First-principles data

compound  symmetry  functional  result
TaNi₄Al₅  P4/mmm, #123  r2SCAN meta-GGA  Fermi-level DOS projected onto Ta 5d orbitals (per eV per Ta atom) 0.56; Fermi-level DOS projected onto Ni 3d orbitals (per eV per Ni atom) 0.41; Fermi-level DOS projected onto Al 3p orbitals (per eV per Al atom) 0.19
TlPbInBr₆  P3̄1c, #163  HSE06 hybrid DFT  theoretical band-gap energy 3.09 eV
Ca₄Cu₂Au₅  P2/m, #10  r2SCAN meta-GGA  Drude plasma energy ħΩ_p 4.34 eV; root mean square (RMS) electron velocity on the Fermi surface 6.98 ×10⁵ m/s; resistivity–mean free path product (ρλ) 19.6 ×10⁻¹⁶ Ω m²; min. plasma freq. 4.00 eV; plasma frequency along the direction where it is highest 4.59 eV; ρλ along the most favorable axis 17.5 ×10⁻¹⁶ Ω m²
LaNb₇O₁₂  P2₁/c, #14  r2SCAN meta-GGA  elastic shear modulus 95.7 GPa; E-modulus 244 GPa; Poisson's ratio 0.27; calculated density 6.53 g cm⁻³; B 179 GPa; elastic anisotropy (universal index) 0.25
La₁₀Sn₃As₃  P6̄2m, #189  r2SCAN meta-GGA  average volume per atom 31.7 A^3/atom
Ti₂Zn₂Al₇  C2/m, #12  r2SCAN meta-GGA  absorption cross section per unit volume of a small sphere in water from 400 to 700 nm 12 μm²/μm³; absorption cross section per unit volume of a small sphere in water from 700 to 1350 nm 4.0 μm²/μm³
CaCuF5  P21/c  HSE06 hybrid DFT  theoretical minimum direct energy gap 3.71 eV
Li₆NBr₃  Fm3̄m, #225  r2SCAN meta-GGA  n(N 2p) per atom summed over filled states 5.1; mean energy of the filled nitrogen 2p states measured from the valence band edge -0.13 eV; n(Br 4p) per atom summed over filled states 5.7; mean energy of the filled bromine 4p states measured from the valence band edge -3.50 eV